DFT results

amorphous SiO2 with 4.1 OH per nm², etch step (*O)2Si(OH)2 + H2O(g) → (*O)Si(OH)3 + *OH (H2O breaking the Si-O back bond, with a neighbouring group of the surface as the proton's relay; once the site has reacted with 1 H2O), at the Si that starts bonded to O at 1.61, O at 1.63, O at 1.63 and O at 1.63 Å, whose 1.63 Å bond breaks, 1.45 nm² cell; rev-vdW-DF2//r²SCAN+rVV10 (remark: r2SCAN+rVV10 missed its lab check on barriers; one patch of a glass that a learned potential made; one site of one small amorphous model; the surface is metastable, as it has a lower form); E_a (from the adsorbed state): 1.78 eV; energy of the transition state with respect to the infinitely separated reactants: 1.06 eV; backward activation energy E_a,b: 1.37 eV
OH/H-terminated Si(100)-(2×1), one of each per dimer, with all OH groups on the same side of the dimer row, reaction O-H* + SiH2(NEt2)2 → O-SiH2(NEt2)* + HNEt2 (first ligand exchange), 1.18 nm² slab cell; ωB97M-V//r²SCAN+rVV10 with a CCSD(T) cluster correction (remark: r2SCAN+rVV10 missed its lab check on barriers; crowded by its periodic images); E_a from the adsorbed state: 0.32 eV; E_TS − E(separated reactants): -0.56 eV; reverse barrier from the adsorbed products: 0.90 eV